Computed values

crystal, system, theory, remark, result
the aqueous equilibrium [TiO(OH)4]²⁻ + H3PO4 ⇌ [Ti(PO4)(OH)3(H2O)]²⁻ + H2O, "ligand, in any protonation state: phosphate", PBE0-D3(BJ)/SMD//B3LYP-D4 with no outer waters, "not checked against measurements, and ωB97M-V/SMD's mean absolute error on binding constants is 8.1 log units", log10(Keq) at T = 25 °C 22.4
conversion of [Hf(OH)2(H2O)6]²⁺ to [Hf(NH2O)(OH)(H2O)5]²⁺ in water with uptake of one NH2OH and loss of 2 H2O, "ligand, in any protonation state: hydroxylamine", ωB97M-V/C-PCM//B3LYP-D4 with no outer waters, "not checked against measurements, and ωB97M-V/SMD's mean absolute error on binding constants is 8.1 log units", log10(Keq) at T = 25 °C 5.7
aqueous equilibrium [Sb(OH)3] + NO3⁻ + H2O + H⁺ ⇌ [Sb(NO3)(OH)2(H2O)2], "ligand, in any protonation state: nitrate", r2SCAN-D4/SMD//B3LYP-D4 with no outer waters and a literature proton hydration energy, "not checked against measurements, and ωB97M-V/SMD's mean absolute error on binding constants is 8.1 log units", log10(Keq) at T = 25 °C -4.7
aqueous equilibrium [VO(OH)3] + H3PO4 + H2O ⇌ [VO2(H2PO4)(H2O)3], "ligand, in any protonation state: phosphate", DLPNO-CCSD(T)/CBS//B3LYP-D4 plus ωB97M-V/SMD solvation with no outer waters, "not checked against measurements, and ωB97M-V/SMD's mean absolute error on binding constants is 8.1 log units; a large T1 diagnostic", log10(Keq) at T = 25 °C 4.2
reaction [CrO3(OH)]⁻ + Cl⁻ + H⁺ ⇌ [CrO3Cl]⁻ + H2O in aqueous solution, -, ωB97M-V/C-PCM//B3LYP-D4 with no outer waters and a literature proton hydration energy, "not checked against measurements, and ωB97M-V/SMD's mean absolute error on binding constants is 8.1 log units", log10(Keq) at T = 25 °C 3.7
reaction [B(OH)3] + C3H4O4 ⇌ [B(C3H3O4)(OH)2(H2O)] in aqueous solution, "ligand, in any protonation state: malonate", r2SCAN-D4/SMD//B3LYP-D4 with no outer waters, "not checked against measurements, and ωB97M-V/SMD's mean absolute error on binding constants is 8.1 log units", log10(Keq) at T = 25 °C -7.7
aqueous-phase ligand exchange between [BF2(OH)(H2O)] and HF yielding [BF3(H2O)] + H2O, -, PBE0-D3(BJ)/SMD//B3LYP-D4 with no outer waters, "not checked against measurements, and ωB97M-V/SMD's mean absolute error on binding constants is 8.1 log units", log10(Keq) at T = 25 °C 5.3
the aqueous equilibrium [PtCl3(OH)3]²⁻ + Cl⁻ + H⁺ ⇌ [PtCl4(OH)2]²⁻ + H2O, -, LC-ωPBE-D3(BJ)/SMD//B3LYP-D4 with no outer waters and a literature proton hydration energy, "not checked against measurements, and ωB97M-V/SMD's mean absolute error on binding constants is 8.1 log units", log10(Keq) at T = 25 °C 15.4
the aqueous equilibrium [Si(H2SiO4)(OH)3]⁻ + H4SiO4 ⇌ [Si(H2SiO4)(H3SiO4)(OH)2]⁻ + H2O, "ligand, in any protonation state: silicate", PBE0-D3(BJ)/SMD//B3LYP-D4 with 12 explicit outer waters, "not checked against measurements, and ωB97M-V/SMD's mean absolute error on binding constants is 1.8 log units", log10(Keq) at T = 25 °C 3.7
reaction [WO2(OH)2(H2O)2] + C3H4O4 ⇌ [WO2(C3H3O4)(OH)(H2O)] + 2 H2O in aqueous solution, "ligand, in any protonation state: malonate", ωB97M-V/SMD//B3LYP-D4 with no outer waters, "not checked against measurements, and ωB97M-V/SMD's mean absolute error on binding constants is 8.1 log units", log10(Keq) at T = 25 °C 1.4; standard reaction free energy ΔG° at 25 °C -8.1 kJ mol⁻¹
ligand exchange between [MoF6(OH)]⁻ and HF yielding [MoF7]⁻ and H2O in aqueous solution, -, ωB97M-V/C-PCM//B3LYP-D4 with no outer waters, "not checked against measurements, and ωB97M-V/SMD's mean absolute error on binding constants is 8.1 log units", log10(Keq) at T = 25 °C 0.3
aqueous equilibrium [AsO2(OH)2]⁻ + C3H4O4 ⇌ [As(C3H2O4)(OH)4]⁻, "ligand, in any protonation state: malonate", DLPNO-CCSD(T)/CBS//B3LYP-D4 plus ωB97M-V/SMD solvation with no outer waters, "not checked against measurements, and ωB97M-V/SMD's mean absolute error on binding constants is 8.1 log units", log10(Keq) at T = 25 °C -6.6